hybrid DFT (HSE06) run on interstitial hydrogen near the interfaces of a HfO2/SiO2 bilayer dielectric on Si(110), 6.5 Å into the Si from interface 1, the upper (110) face of Si against SiO2, bonded to 2 Si at charge +1, bonded to 1 Si at charge -1 (remark: one site in one model; this method missed its lab check; includes rebonding) finished: ΔQ between the relaxed geometries of charge states +1 and -1 = 5.2 amu^½ Å
HISS run on 4H-SiC in P63mc, complex of scandium incorporated on the silicon sublattice and vanadium incorporated on the silicon sublattice, on the quasi-cubic site of Si and the quasi-cubic site of Si, net spin 1 μB at charge -1 and 2 μB at charge -2 (remark: the pair isn't bound at some charges) finished: mass-weighted atomic displacement between the relaxed -1 and -2 charge states = 0.75 amu^½ Å, maximum atomic displacement between charge states -1 and -2 = 0.12 Å
hybrid DFT (HSE06) run on interstitial H near the interface of Al2O3 on Ge(001), 7.0 Å into the Ge from interface 2, the lower (001) face of Ge against Al2O3, bonded to 2 Ge at charge +1, bonded to 1 Ge at charge -1 (remark: one site in one model; a metastable level; this method missed its lab check; includes rebonding) finished: ΔQ between the relaxed geometries of charge states 0 and -1 = 9.9 amu^½ Å
HSE06+D3(BJ) run on V_O near the amorphous-Al2O3/SnO(001) interface, 3.8 Å into the amorphous Al2O3 from interface 2, at a site bonded to 3 Al (remark: one site in one model; one charge is only metastable; this method missed its lab check; includes rebonding) finished: ΔQ between the relaxed geometries of charge states +1 and 0 = 8.2 amu^½ Å